DFT results

[PBEsol] wurtzite Zn0.67Mg0.33O with uncompensated vacancies on 4.17% of the O sites, stress-free, one quasi-random Zn32Mg16O46 cell (remark: not checked against measurements): static dielectric constant in the c-plane, strain-clamped = 8.54, κ33 (static, fixed strain) = 9.61
[r2SCAN ΔSCF] amorphous InGaZnO4, Zn atom (with a share of the trapped electrons; neighbours O at 1.91 and 1.93 Å; nearest metal In at 2.62 Å; 4.95 Å from the defect) at interstitial H (charge -1; as a hydroxyl; nearest metals In at 2.6 Å, Zn at 2.6 Å, Ga at 2.7 Å, Ga at 2.8 Å and In at 3.0 Å) (remark: not checked against measurements; a learned potential made the glass; metals trap two of the electrons, and in HSE06 such forms are almost never as stable as charge +1; includes a lasting rearrangement of the glass; without the cell's charged background, about 0.2 eV higher per unit of positive charge): Zn 2p core-level binding energy shift relative to the Zn average in the defect-free film = 0.25 eV
[DD-r2SCAN] cubic Sc2O3 (Ia-3), interstitial H next to interstitial H, in its lowest form at each charge (remark: the pair may not be bound; not checked against measurements): E(+2/0) - E_VBM = 3.92 eV, dε(+2/0)/dP, referenced to the VBM = -4 meV/GPa, ∂(E_CBM − ε(+2/0))/∂P = 12 meV/GPa
[r2SCAN + harmonic transition-state theory] Si_2O≡Si dangling bond near the Si(001)/HfSiO4 interface, 0.6 Å into the Si from interface 2, the lower (001) face of Si against HfSiO4, total charge 0, reaction: Si• + H2O → Si-OH + H (remark: one path at one site in one model; the bonds that change differ from those named; the released atom ends up bonded, not free; the products have a lower arrangement; only H's modes are counted; no tunnelling; not checked against measurements): KIE (kH/kD) of the reverse reaction at 125 °C = 2.4, KIE (kH/kD) of the reverse reaction at 400 °C = 1.9
[HSE06-D3(BJ) on r2SCAN+rVV10 geometries] a bilayer of α-In2Se3-type Ga2Se3 (fourfold side up) on α-In2Se3-type Ga2Se3 (fourfold side down) sliding from AbBcA BaCcB to AbBcA CbAaC stacking, sites lettered from the bottom, anions in capitals (remark: not checked against measurements): change in the vacuum-to-vacuum electric potential difference, top minus bottom = -63.1 mV, 2D ferroelectric polarization (half the magnitude of the out-of-plane dipole change per area on switching) = 0.279 pC/m
[transition-state theory on rev-vdW-DF2//r2SCAN+rVV10] clean TiC(100), reaction MoCl5 → MoCl4* + Cl*, 1.21 nm² supercell, gas pressure 10 Pa (remark: this method missed its lab check on sticking probabilities): Ea(from adsorbed state, 250 °C) in the Arrhenius rate law = 1.00 eV, log10 of the first-order rate constant for reaction of the adsorbed species, in s⁻¹, at 250 °C = 3.3, log10 of the back-reaction rate constant in s⁻¹ at 250 °C = 0.7, log10 of the forward turnover frequency in s⁻¹ at 250 °C, neglecting the reverse reaction = 3.3
[PBE0-D3(BJ)] gaseous InH2(OSiMe3): distance from the central In to the ligand H atom = 1.706 Å, distance from the central In to the ligand O atom = 1.986 Å, intrinsic atomic orbital charge on the central In = 0.86 e, net atomic charge of the central indium atom by Bader partitioning = 1.34 e
[transition-state theory on r2SCAN+rVV10] amorphous HfO2 surface with an OH density of 6.7 nm⁻², MoCl5 adsorbed on a full inhibitor layer of (dimethylamino)trimethylsilane (bound by SiMe3(NMe2) + H* → SiC3H9* + C2H7N; 2.5 per nm²), A = 1.19 nm² per cell (remark: not checked against measurements; one patch of a glass that a learned potential made; with estimated vibrations): Arrhenius activation energy for molecular desorption (400 °C) = 0.59 eV, log10(A_des / s⁻¹) for molecular desorption at 400 °C = 16.5, base-10 logarithm of the rate constant for desorption of the intact molecule in s⁻¹ at 250 °C = 10.8, base-10 logarithm of the rate constant for desorption of the intact molecule in s⁻¹ at 400 °C = 12.1, base-10 logarithm of the rate constant for desorption of the intact molecule in s⁻¹ at 550 °C = 12.9
[PW6B95-D3(BJ)//ωB97X-D3(BJ)] protonolysis reaction CuCl(g) + N2H4(g) → Cu(NH2NH)(g) + HCl(g) (remark: the same calculation in ωB97M-V missed its lab check on transition metals' reaction enthalpies): enthalpy change from reactants to products at 298 K = 140.6 kJ/mol
[r2SCAN ΔSCF] TiN(001)/a-HfO2/TiN(001) stack with 5.2 extra O atoms per nm², N atom (bonded to 1 Al at 1.86 Å and 3 Ti at 1.97 to 2.03 Å; bonded to the added Al; in the electrode's outer plane) at Al on Ti's site (0.9 Å outside the electrode's outer plane) in a stack (remark: atoms' shifts narrowly missed their lab check; one small model of the interface; the stack has a lower, rebuilt form; includes a wider rearrangement of the stack; atoms move off their sites): ΔBE (N 1s, same atom, with defect minus without) = -0.47 eV
[transition-state theory on HSE06-D3(BJ)//r2SCAN+rVV10] hydrogen-passivated Ge(100)-2×1 surface with one hydrogen atom on each dimer atom, etch step (*Ge)2(*GeH)GeF + HCl(g) → (*Ge)2GeClF + *GeH2 (HCl breaking the Ge-Ge dimer bond), simulation cell of 1.28 nm² (remark: r2SCAN+rVV10 missed its lab check on barriers): log base 10 of the number of barrier crossings per second per open site from the gas at 25 °C and 1 Torr = -15.6, log base 10 of the number of barrier crossings per second per open site from the gas at 250 °C and 1 Torr = -7.4, log base 10 of the number of barrier crossings per second per open site from the gas at 600 °C and 1 Torr = -2.9, log10 of the rate constant in s⁻¹ for reaction from the adsorbed state at 25 °C = -11.7, log10 of the rate constant in s⁻¹ for reaction from the adsorbed state at 250 °C = -1.3, log10 of the rate constant in s⁻¹ for reaction from the adsorbed state at 600 °C = 4.3
[RPBE] Cu (Fm-3m), in tension along [111], other stresses relaxed: σ_true at 1% tensile strain = 1.73 GPa, σ_true at 2.5% tensile strain = 4.23 GPa, σ_true at 5% tensile strain = 7.95 GPa, σ_true at 7.5% tensile strain = 11.1 GPa, σ_true at 10% tensile strain = 13.6 GPa
[LDA on r2SCAN+rVV10 geometries] freestanding anatase (I41/amd) TiO2 (001) slab with 3 cation layers, zero adsorbate coverage (remark: not checked against measurements): surface formation energy (mean of both faces) = 1.33 J/m^2, abs. face-to-face vacuum-level offset = 0.00 eV
[r2SCAN+rVV10//rev-vdW-DF2] reaction 1/2 [Cu(iPr-amd)]2(g) + 3/2 [AlI3]2(g) + 11/2 H2(g) → CuAl2(s) + AlH2(iPr-amd)(g) + 9 HI(g), iPr-amd: N,N'-diisopropylacetamidinate (remark: this method missed its lab check, putting depositions too far uphill): electronic contribution to the reaction energy = 8.49 eV, ΔrG at 200 °C, pi = 1 bar for every gas = 6.05 eV, ΔrG at 300 °C, pi = 1 bar for every gas = 5.61 eV, ΔrG at 400 °C, pi = 1 bar for every gas = 5.18 eV
[r2SCAN-D4/SMD//B3LYP-D4] reaction in which H2O2 in water oxidizes the gallium–arsenic bond of the GaAs model cluster Ga(OH)2(H2O)-AsH2, 3 additional explicit water molecules, 1 M etchant, stepwise oxidation, alternative to the lowest pathway found (remark: this method missed its lab check; the metal has fewer neighbors than in many solids, so may react far more easily than its film; the metal may hold too few waters; ωB97M-V's barriers on metals are below measured ones): overall free-energy barrier ΔG‡ (25 °C, largest climb from the reactants or any earlier minimum) = 64.2 kJ/mol
[HSE06-D3//r2SCAN+rVV10] MeCHO adsorbed on amorphous SiO2 with 4.1 OH per nm², coverage 0.69 per nm², intact (remark: the same calculation in r2SCAN+rVV10 missed its lab check; one small patch, and a learned potential made the glass; the surface is metastable, as it has a lower form; at best metastable, as a reacted form is lower in r2SCAN+rVV10): Ead (negative values indicate attraction to the surface) = -1.01 eV
[optB88-vdW//rev-vdW-DF2] (CH3)3CNH2 adsorbed on the N termination of epsilon-TaN(10-11) (remark: the same calculation in rev-vdW-DF2 missed its lab check): adsorption energy, with more negative values meaning stronger binding = -2.07 eV, ΔEf (vs. CH4(g), NH3(g), H2(g)) = 0.53 eV
[HSE06 on r2SCAN geometries] am-In2O3, O atom (bonded to 4 In; 3.01 Å from the defect) at an O vacancy holding one H (charge -1; as H on metal; the missing O was bonded to 3 In; nearest metals In at 2.1 Å, In at 2.4 Å, In at 2.5 Å, In at 3.2 Å and In at 3.6 Å) (remark: such values missed their lab check; a learned potential made the glass; it may ionize in a larger cell; metals trap two of the electrons, and in HSE06 such forms are almost never as stable as charge +1; includes a lasting rearrangement of the glass): ¹⁷O quadrupole coupling constant (C_Q) = -3.21 MHz
[transition-state theory on r2SCAN+rVV10] clean (110) surface of molybdenum, reaction Mo(PhEt)2 → C16H19Mo* + H* (by C-H scission; Mo(PhEt)2 = bis(ethylbenzene)molybdenum) at a full inhibitor layer of aniline (bound by aniline → C6H6N* + ½ H2; 2.6 per nm²), 1.54 nm² supercell, gas pressure 10 Pa (remark: not checked against measurements; a spectator ligand has slipped on or left its metal; an unconfirmed saddle; the inhibitors move aside, over an unknown barrier; with estimated vibrations): Ea(from adsorbed state, 250 °C) in the Arrhenius rate law = 2.46 eV, log10 A (s⁻¹), reaction from the adsorbed state, 250 °C = 12.5, log10 of the first-order rate constant for reaction of the adsorbed species, in s⁻¹, at 250 °C = -11.2
[r2SCAN+rVV10] a free-standing (001) film of 6 cation layers cut from polar orthorhombic (Pca21) ZrO2, polar axis c, 1×2 cell, with 2 × (OH⁻ added on the positive face and H⁺ added on the negative face), doped with 2 Al for Zr and 1 O vacancy per 53 Å² cell, dopants in the middle layers (remark: not checked against measurements; the doped film is only metastable; sensitive to the arrangement of H; its sign can depend on which middle layer the dopants took): Δ[E_vac(+P face) − E_vac(−P face)] on doping = 0.27 eV
[r2SCAN+rVV10] H-containing amorphous SiBCN (8 at.% H, simulated as Si28B24N54C8H10), reaction B-N + HF → B-F + H-N of one molecule with one B-N bond, at the product geometry, for one 1.43 Å bond chosen as representative, which had 3 N around the attacked B and 3 B around the leaving N, at 111° and 123° to the bond (remark: the glass is a bond-switching model; the attacked bond doesn't fully break): d(B–N) between the attacked and leaving atoms = 1.61 Å, separation between the B under attack and the incoming molecule's F = 1.44 Å, F(molecule)–H(transferred) distance = 2.06 Å, distance between the leaving-group nitrogen and the transferring hydrogen = 1.05 Å
[ωB97M-V/SMD//B3LYP-D4] aqueous cleavage of the Si-O bond of Si(OH)-O at a corner of the cube Si8O12, whose other corners bear H (a cluster model of SiO2) by HF2⁻, with 3 extra explicit water molecules and 1 M etchant, via an associative route (remark: this method missed its lab check; the change with temperature is unreliable): overall free-energy barrier ΔG‡ (80 °C, largest climb from the reactants or any earlier minimum) = 62.6 kJ/mol, log10(k_Eyring/s⁻¹) per bond at 80 °C with 1 mol/L etchant = 3.6
[PBEsol + non-self-consistent spin-orbit coupling on rescaled r2SCAN geometries] Rh (Fm-3m), freestanding 1.76 nm thick membrane with (111) surface orientation, made, conduction along [1-21] at 300 K, 8 atomic planes thick (remark: not checked against measurements; the relaxation wasn't fully converged; functionals differ widely on its moments): ballistic conductance per unit width for a Fermi level shift of -0.2 eV = 44.6 G₀/nm, ballistic conductance per unit width for a Fermi level shift of -0.1 eV = 40.4 G₀/nm, ballistic conductance per unit width for a Fermi level shift of +0.1 eV = 40.6 G₀/nm, ballistic conductance per unit width for a Fermi level shift of +0.2 eV = 40.2 G₀/nm
[r2SCAN+rVV10//rev-vdW-DF2] fragmentation of adsorbed RuH2(PF3)4 into RuH2(PF3)3 and PF3 adspecies on Al-terminated RuAl(100) (remark: this method puts whole depositions too far uphill; an adsorbate has partly split): reaction energy with each species adsorbed separately = -1.76 eV
[r2SCAN+rVV10] columnar-ordered Sc-substituted wurtzite GaN (Sc on 16.7% of cation sites, filled columns parallel to the c axis), Ga40Sc8N48 periodic cell, no epitaxial constraint, relaxed lattice: CN_eff(Ga) = 4.0, mean bond distance of Ga to its bonded neighbours = 1.949 Å, CN_eff(Sc) = 4.0, mean bond distance of Sc to its bonded neighbours = 2.080 Å, CN_eff(N) = 3.9, mean bond distance of N to its bonded neighbours = 1.965 Å
[LDA] wurtzite GaN with B on 16.7% of the cation sites, stress-free, one quasi-random Ga40B8N48 cell (remark: not checked against measurements; functionals disagree widely): thickness-extensional coupling factor squared, k_t² = 3.5 %
[r2SCAN ΔSCF on HSE06 geometries] SiO2 on Si0.75Ge0.25(001) strained to Si, O atom (bonded to 2 Si at 1.65 to 1.66 Å with an angle of 149°; 4.1 Å from the defect's centre; 0.2 Å into the Si0.75Ge0.25 from the interface) at interstitial H (charge -1; 0.5 Å into the Si0.75Ge0.25 from the interface) in a stack (remark: atoms' shifts narrowly missed their lab check; one small model of the interface; the alloy is an ordered stand-in; includes this model's interface dipole): O 1s binding energy shift relative to the average inside the defect-free amorphous SiO2 = -1.54 eV
[B2GP-PLYP-D3(BJ)//ωB97X-D3(BJ)] the gas-phase dissociative electron attachment e⁻ + AuI → Au⁻ + I (remark: not checked against measurements; includes a large, rough spin-orbit shift): thermodynamic threshold (T = 0 K) = 0.18 eV
[PBEsol on r2SCAN+rVV10 geometries] free-standing (001) slab of polar orthorhombic (Pca21) ZrO2 with 6 cation layers, polar axis: c, cell: 1x2 (53 Å²), adsorbates: OH⁻ (positive face) and H⁺ (negative face), pairs per cell: 1 (remark: not checked against measurements): E_rel of the parent crystal (reference: bulk monoclinic P21/c) = 52.3 meV per cation
[harmonic transition-state theory on RPBE//rev-vdW-DF2] reaction Ti(CH3CH(CH2)CH3)I3* + H* → TiI3* + CH3CH(CH3)CH3* on Al-terminated γ-TiAl(110) (remark: may include the slab's own magnetism; a lower path, on which other bonds change too, may exist): log10 of the forward rate coefficient in s⁻¹ per surface site at 200 °C, for unit coverages of the reactants = -0.2, log10 of the forward rate coefficient in s⁻¹ per surface site at 300 °C, for unit coverages of the reactants = 2.3, log10 of the forward rate coefficient in s⁻¹ per surface site at 400 °C, for unit coverages of the reactants = 4.1, log10 of the site-normalized backward rate constant in s⁻¹ at unit coverages, 300 °C = -5.8
[r²SCAN] interstitial molecular O2 in amorphous In-Ga-Zn-O with In:Ga:Zn of 2:1:2, charge 0, as a triplet O2 molecule, with O bonded to Zn at 2.35 Å, and O bonded to In at 2.56 Å (remark: a learned potential made the glass): r(O–O) = 1.221 Å, highest harmonic vibrational frequency of the defect atoms (host fixed) = 1446 cm^-1, average net Bader charge on that O = -0.11 e
[r2SCAN+rVV10//rev-vdW-DF2] dissociation of adsorbed CNH into adsorbed CN and adsorbed H on the Si-terminated (021) surface of C49-TiSi2 (indexed with a < c < b) (remark: not checked against measurements): reaction energy with each species adsorbed separately = -0.12 eV